First-principles data

At the SevenNet-l3i5 (machine-learned potential) level, a neutral H interstitial in In5Ga3N8 in P-4 (32-atom cell, from the pure elements) shows a formation enthalpy of 0.48 eV. According to DFT (PBE), the neutral H$_{\mathrm{i}}$ defect in rhombohedral GaAl$_5$N$_6$ in R3 (48-atom supercell) has a maximum host-atom displacement Δr$_{max}$ of 0.507 Å. According to PET-MAD-S 1.6 (machine-learned potential), a sheet of Hf2Zr2S4TeSe3 has an E$_f$ of -1.61 eV atom⁻¹. According to DFT (PBEsol), a nanosheet of Ta$_2$WS$_6$ (remark: doubtful: the cell and its end members may not have kept one structure) has an alloy formation energy referenced to the corresponding WS$_2$ and TaS$_2$ sheets of 15.33 meV/atom. According to r2SCAN+D3(BJ), hexagonal NbWSe$_4$ in P$\bar{6}$m2 has a unit-cell parameter a of 3.377 Å and a c-axis lattice parameter of 12.92 Å. At the DFT (PBEsol) level, a neutral P vacancy (next to 4 In) in AlIn5P2As3Sb in P1 (36-atom cell, from the pure elements) (remark: doubtful: it includes the strain energy of another functional's geometry) shows a formation enthalpy of 2.06 eV. According to PBE+D3(BJ), GeS2 in P42/nmc (remark: doubtful) has an average ε$_∞$ of 6.429 and an orientationally averaged refractive index in the long-wavelength limit of 2.536. In the lab, GeS2 (amorphous) shows a refractive index of 2.1635 (at 532 nm). According to PET-OMat-S (machine-learned potential), Ni7PtGeSi3 in Pm has a G$_H$ of 40.68 GPa, an isotropic Young's modulus in the Voigt–Reuss–Hill (VRH) scheme of 112.9 GPa, a highest zone-center phonon frequency of the computed cell of 411.3 1/cm, a VRH Poisson's ratio of 0.388, a longitudinal acoustic velocity (polycrystalline average) of 4.972 km/s and a polycrystalline shear wave velocity of 2.131 km/s.